BiSc3Te2 (space group R-3m) (gap: HSE06) was studied in Meep, on r²SCAN+rVV10, where its mask ΔBF between two pitches equals 6.8 nm and its photomask dense-line image contrast equals 95.1 %.
The (11-20) surface plane of ordered CdTe0.5Se0.5 (space group R3m) was studied in r²SCAN+rVV10, where its surface energy γ equals 0.4 J m-2.
When the (111) surface of Ge (Fd-3m) is measured, the surface energy is 1.1 J/m² ((111) face, fracture energy, fracture experiments). The (111) surface plane of diamond-cubic Ge was studied in DFT (r2SCAN), where its surface energy γ equals 1.4 J m-2.
Within DFT (r2SCAN), the magnesium iron chromium oxide MgFeCr4O8 (space group F-43m) is found to have a mean atomic volume of 10 Å^3/atom.
chalcopyrite CuGaS2 was studied in AMSET without the carriers' screening of phonons (r²SCAN's bands fitted to HSE06's, with spin-orbit coupling), where its n-type Seebeck coefficient S (10¹⁹ cm⁻³, 900 K, AMSET) equals -239 μV/K, its electron POP scattering rate at 900 K (undoped crystal) equals 78.4 per ps and its Fröhlich scattering fraction for electrons in the impurity-free crystal at 900 K equals 91 %.
the indium vanadium oxide InVO4 (space group Cmcm) was studied in DFT (r2SCAN), where its aa component of the lattice thermal conductivity tensor at 300 K (BTE with r2SCAN force constants) equals 14.95 W/m-K, its κL along b at 300 K (r2SCAN, phonon BTE) equals 9.26 W/m-K, its κL,c(300 K) from DFT (r2SCAN) + phonon BTE equals 11.46 W/m-K, its r2SCAN BTE mean free path Λ50 at 50% thermal conductivity accumulation at 300 K equals 79.4 nm, its isotopically pure average lattice thermal conductivity at 300 K (r2SCAN, BTE) equals 11.91 W/m-K and its four-phonon contribution to the total scattering rate of heat-carrying phonons at 300 K (BTE, r2SCAN) equals 6.4 %.
Mn3Co4Ga intermetallic (space group I4/mmm) was studied in DFT (r2SCAN), where its shear modulus of elasticity equals 115 GPa and its elastic modulus equals 290 GPa.
Within r²SCAN+rVV10, K2GeSe3 (space group P-1) is found to have a shear modulus of elasticity of 9 GPa and an elastic modulus of 22 GPa.
Ca2UO5 (space group C2/c) was studied in DFT (r2SCAN), where its maximum directional lattice thermal conductivity at 300 K from the Boltzmann transport equation with r2SCAN equals 5.29 W/m-K.
Within Boltzmann equation in r²SCAN+rVV10, ordered Mg0.4Cd0.6Se (space group I-4m2) is found to have a wave-like tunneling fraction of the lattice thermal conductivity at 300 K from the Boltzmann transport equation with r2SCAN of 2.23 %, a lattice thermal conductivity anisotropy κ_max/κ_min at 300 K (dispersion-corrected r2SCAN) of 1.36, a lowest directional κL at 300 K (r2SCAN+vdW) of 3.85 W/m-K, a mean fractional phonon linewidth ⟨Γ/ω⟩ at T = 300 K from vdW-corrected r²SCAN of 1.5 % and a BTE-calculated mean phonon thermal conductivity κph at 300 K using the r²SCAN functional of 4.77 W/m-K.
Within PBEsol, harmonic, orthorhombic perovskite LaYO3 is found to have a lowest Γ-point optical phonon frequency (PBEsol, negative if imaginary) of 62 cm-1, a highest Γ-point phonon frequency without LO-TO splitting (PBEsol) of 604 cm-1, a minimum phonon wavenumber over wave vectors that double the unit cell (DFT-PBEsol, negative when imaginary) of -28 cm-1, a most negative phonon frequency (PBEsol, 0 if no imaginary modes) of -28 cm-1 and a highest phonon frequency calculated with PBEsol of 604 cm-1.
the cesium rhodium arsenide CsRh2As2 (space group I4/mmm) was studied in r²SCAN+rVV10, where its ħω_p,a equals 3.95 eV, its ωp (E ∥ b) equals 3.95 eV, its ωp,c equals 1.45 eV and its free-carrier plasma frequency along the direction where it is highest equals 3.95 eV.